Calculated properties

CrMnRh4Al2 (P4/mmm), W substituting for Cr, 1 in 4 by PBEsol+DMFT → largest lasting moment of a d shell in the paramagnet 3.942 μB, largest instantaneous moment of a d shell 4.049 μB
(110) cubic Cs2AgFeCl6 surface, thickness t = 7.1 Å by r2SCAN+rVV10 (remark: not the ground state) → net moment 0.50 μB per atom
(11-20) trigonal PtNi3Al6 surface (P3m1), thickness t = 8.1 Å by DFT-PBEsol → surface energy 1.79 J/m²
Sc4Co3Zn (P4/mmm), Ag substituting for Zn, 1 in 4 by PET-OMat-S (machine-learned potential) → substitution energy 0.07 eV